Computed values

1. bare NiSi(010), in the setting Pnma, whose b is the shortest axis, surface Ni atom (bonded to 4 Si, and to C of the adsorbate; level with the adsorbate-free surface's top heavy atom) beside reacted EtCOOH (split into C3H5O (on Ni and Si) and OH (on Si)), coverage 0.89 per nm²: r²SCAN+rVV10 (remark: the thin slab distorts; the surface is metastable, as it has a lower form; other products may be lower) shortest bond length Ni-Si 2.24 Å, longest bond length Ni-Si 2.29 Å, bond length Ni-C (to the adsorbate) 2.15 Å
2. the reaction CH* + O* → OH* + C* on Cu(111): harmonic transition-state theory on RPBE//rev-vdW-DF2 log10 of the forward rate constant in s⁻¹ (200 °C, per site at unit coverages) -3.9, log10 of the forward rate constant in s⁻¹ (300 °C, per site at unit coverages) -0.9, log10 of the forward rate constant in s⁻¹ (400 °C, per site at unit coverages) 1.2, log10 of the backward rate constant in s⁻¹ (300 °C, per site at unit coverages) 5.6